{"formula": "Sc3MoN4", "sg": "P2/c", "xc": "PET-OMAD-S (machine-learned potential)", "E_form [eV/atom]": -1.7}
{"formula": "Co2Si3V", "sg": "R3m", "xc": "DFT-LDA", "remark": "doubtful: it includes the strain energy of another functional's geometry", "E_form [eV/atom]": -0.5}
{"formula": "ordered Sb2S0.5Se0.5Te2", "sg": "Cm", "case": "sheet, thickness 1 layer", "xc": "DFT-LDA", "remark": "doubtful: it includes the strain energy of another functional's geometry", "E_form [eV/atom]": -0.1}
{"formula": "Cu2S3Zr", "sg": "C2/m", "xc": "r2SCAN-L", "remark": "doubtful: it includes the strain energy of another functional's geometry", "E_form [eV/atom]": -1.0}
{"formula": "Ti3Nb3GeSi2", "sg": "P-62m", "xc": "HSE06 hybrid DFT", "remark": "doubtful: it includes the strain energy of another functional's geometry", "E_form [eV/atom]": -0.7}
{"formula": "Bi2Ge3O9", "sg": "P63/m", "xc": "DFT-LDA", "remark": "doubtful: it includes the strain energy of another functional's geometry", "E_form [eV/atom]": -1.8}
{"formula": "CoNi3Sc4", "sg": "P4/mmm", "xc": "BEEF-vdW", "remark": "doubtful: it includes the strain energy of another functional's geometry", "E_form [eV/atom]": -0.5}
{"formula": "ordered Cs0.5Rb1.5CaH4", "sg": "Amm2", "xc": "r2SCAN meta-GGA", "E_form [eV/atom]": -0.4}
{"formula": "Hf8OsRu3Ti4", "sg": "I4/mmm", "xc": "SevenNet-l3i5 (machine-learned potential)", "E_form [eV/atom]": -0.4}
{"formula": "Br6Cs2MnSr", "sg": "P-3m1", "xc": "r2SCAN meta-GGA", "E_form [eV/atom]": -2.0}
{"formula": "Hf2Se6Ta", "sg": "R-3", "case": "sheet, thickness 1 layer", "xc": "vdW-DF-C09", "remark": "doubtful: it includes the strain energy of another functional's geometry", "E_form [eV/atom]": -1.1}
{"formula": "Cu4Se2SiTe4Ti", "sg": "Cm", "xc": "DFT-LDA", "remark": "doubtful: it includes the strain energy of another functional's geometry", "E_form [eV/atom]": -0.1}